Calculated properties

Formula; Symmetry; Theory; Incompressibility [GPa]
Ti5C4H; C2/m; r²SCAN; 216